Computed values

At the GFN1-xTB (tight binding) level, SiGe (R3m) (-0.5% biaxial strain in the (11-20) plane) shows a volume per atom of 22.9 Å3/atom.
According to PET-OMAD-S (machine-learned potential), Pb4Se5Sn (I4/mmm) has a bulk elastic modulus of 48 GPa.
According to PBE, Ge3Mo5 (I4/mcm) (remark: doubtful: the average over energy may be far from the value at the Fermi level itself, and can even change the other way) has a density of states N(E) averaged over approximately EF ± 0.4 eV of 0.690 states/eV per atom.
At the PBEsol+SOC level, bcc Li shows a density of states N(E) averaged over approximately EF ± 0.2 eV of 0.480 states/eV per atom and a ⟨vF⟩ of 8.350 10⁵ m/s.
At the r2SCAN level, CuPt-ordered AlAs2Ga (+1.5% axial strain along [0001] at fixed cross-section) shows a directionally averaged hole effective mass (harmonic mean) of 0.176 m0, an elastic strain energy of 2.308 meV atom⁻¹ and a tension-positive uniaxial stress of 2.250 GPa.
According to vdW-DF-cx, LaLuO3 (I4/mcm) has a formation energy per atom of -3.70 eV atom⁻¹.
According to PET-OMAD-S+D3(BJ) (machine-learned potential), MoS2Se2W (P-6m2) has a bulk elastic modulus of 79 GPa.
At the LAK level, Sc2InAl3Cd3O12 (Cm) (remark: doubtful: it includes the strain energy of another functional's geometry) shows a formation energy per atom of -2.67 eV atom⁻¹.
According to PBE, B2 HfRu has a density of states N(E) averaged over approximately EF ± 0.2 eV of 0.223 states/eV per atom and a ⟨vF⟩ of 6.232 10⁵ m/s.
According to PET-MAD-S 1.6 (machine-learned potential), BiGeS4Sb (I-4m2) has a lowest ω_opt(Γ) (< 0 if imaginary) of -184.6 cm-1.
According to r2SCAN+rVV10, Al2BiLaO6 (Imm2) (remark: doubtful: it includes the strain energy of another functional's geometry) has a formation energy per atom of -3.07 eV atom⁻¹.
At the PET-MAD-S 1.6 (machine-learned potential) level, AlCu7 (R-3m) (-0.8% isotropic strain within the (11-20) plane) shows a volume per atom of 11.8 Å3/atom.
At the MEAM (force field) level, Fe2Ni5 (C2/m) shows a Voigt–Reuss–Hill shear modulus of 78.59 GPa, an E_VRH of 205.8 GPa, a Poisson's ratio (Hill) of 0.309, a speed of sound (longitudinal, polycrystalline) of 5.786 km/s, a transverse acoustic velocity vT in polycrystalline form of 3.039 km/s and a ΘD (elastic) of 451.0 K.
At the SCAN level, BrPPbRb2 (Cmmm) shows a computed E_gap of 0.00 eV.
At the PBE level, Pb2HfNbO6 (P4/mmm) (+2.25% biaxial strain in the (100) plane) shows an elastic strain energy of 14.11 meV atom⁻¹ and a mean in-plane normal stress in the tension-positive convention of 6.856 GPa.
According to GFN1-xTB (tight binding), Si (C2/m) (+3.6% uniaxial strain along [100]) has a lowest ω_opt(Γ) (< 0 if imaginary) of 90.69 cm-1.